Crystal	Space group	System	Functional	Remark	Result
Pd2PtF9	No. 150	-	PBEsol	-	density 4.923 g/cm³; mean distance to the nearest neighbour 1.976 Å; lattice constant a 5.655 Å; lattice constant c 7.051 Å; mean distance from Pd to its 6 nearest neighbours 2.041 Å; mean distance from Pt to its 6 nearest neighbours 1.961 Å
InSn2Sb3	No. 139	Se on the Sb site (Se_{Sb}) (next to 1 In and 5 Sn), 1 in 15	LDA	doubtful	density of states within about 0.4 eV of the Fermi level 0.478 states/eV per atom
Zr8C3N4	C2/m	neutral C vacancy (site 2 of 2), 30-atom cell	r2SCAN	-	density of states within about 0.4 eV of the Fermi level 0.293 states/eV per atom
Y5Bi4Se	No. 87	-	r2SCAN	-	calculated band gap 0.00 eV
Ta3TiC3Si	No. 8	(010) face, 4.6 Å film	HSE06	-	work function 3.75 eV
CuI	No. 164	atomically thin sheet, 1 layer	r2SCAN+D3(BJ)	-	mean electron effective mass 0.38 m_e
Li2NiO2	No. 164	(0001) face, 4.9 Å film	HSE06	-	largest spin moment on one atom 1.682 μB
Re2S3Se	No. 2	atomically thin sheet, 2 layers	rev-vdW-DF2	-	hole mass (harmonic mean over directions) 1.809 m_e
MgYAu4Zn2	-	(11-20) film, about 9 Å thick, with Cd for the outermost Au	HISS	-	calculated band gap 0.00 eV
HfZr5Ru4	P4/mmm	(110) surface, 9.1 Å film	optB88-vdW	-	density of states within about 0.2 eV of the Fermi level 0.801 states/eV per atom
Ba3Ta2O7	No. 139	neutral O-site vacancy (V_{O}) (site 3 of 3), 24-atom cell, from the pure elements	MACE-MPA-0 (machine-learned potential)	-	formation energy 5.97 eV
CrIr2	Cmcm	(001) surface, 4.2 Å film	PBEsol+DMFT	-	largest lasting moment of a d shell in the paramagnet 1.189 μB; largest instantaneous moment of a d shell 2.425 μB; mass enhancement of the quasiparticles 1.628
BaVRuO6	P312	(11-20) surface, 10.2 Å film	HSE06	not the ground state	surface energy 0.22 J/m2
MnFeAu8Zn6	No. 139	-	PBEsol+DMFT	-	calculated band gap 0.00 eV
CaCu2GeSe4	No. 121	(100) face, 12.2 Å film	PBEsol	-	electron affinity 3.94 eV
Hf3TiIn	No. 63	(110) face, 8.1 Å film	MACE-MPA-0 (machine-learned potential)	-	surface energy 1.57 J/m2
AuAg3In8	No. 221	(111) face, 3.8 Å film	HSE06	-	work function 4.16 eV
CsClF2	C2/m	(100) surface, 12.5 Å film	HSE06	-	calculated smallest direct gap 5.812 eV
Y3Pt	No. 62	(001) face, 6.4 Å film	r2SCAN+rVV10	-	work function 3.37 eV
Ca2BiF	P21/c	(001) surface, 13.8 Å film	HISS	-	calculated band gap 1.74 eV
YbRu2P2	I4/mmm	neutral P vacancy, 25-atom cell	PBEsol	doubtful: the average over energy may be far from the value at the Fermi level itself, and can even change the other way	density of states within about 0.4 eV of the Fermi level 2.578 states/eV per atom
Pd5AuIn6	P2/m	neutral C interstitial, 24-atom cell	r2SCAN+SOC	-	density of states within about 0.4 eV of the Fermi level 0.271 states/eV per atom
MgAg2Zn	No. 225	Cd on the Mg site (Cd_{Mg}), 1 in 8	r2SCAN	-	substitution energy 0.50 eV
IrP2	P21/c	(010) surface, 5.8 Å film	r2SCAN	-	ionization energy 5.46 eV
Zr4ZnGa	No. 124	(101) face, 6.1 Å film	PBEsol	-	surface energy 1.82 J/m2
ScAu4	No. 12	-	vdW-DF3-opt2	doubtful: the average over energy may be far from the value at the Fermi level itself, and can even change the other way	density of states within about 0.4 eV of the Fermi level 0.280 states/eV per atom
Fe3ZnC	No. 221	neutral Zn-site vacancy (V_{Zn}), 35-atom cell	r2SCAN	-	mean outward shift of the defect site's first shell of neighbours 0.047 Å; largest shift of a host atom 0.118 Å
α-CTa2	No. 164	neutral Ta-site vacancy (V_{Ta}), 27-atom cell, Ta-rich	r2SCAN	-	formation energy 5.24 eV
Cu2ZnBr4	I-42m	-	r2SCAN	-	mean electron effective mass 0.27 m_e
Sn2Ge3SSe4	No. 8	Tl on the Sn site (Tl_{Sn}) (next to 6 Se), 1 in 6	WC	doubtful: it includes the strain energy of another functional's geometry	substitution energy 0.31 eV
Y2InN	Cmcm	(001) surface, 9.6 Å film	TM	-	work function 3.09 eV
Mg2SeTe	R3m	(11-20) surface, 10.9 Å film	HSE12	-	calculated smallest direct gap 3.389 eV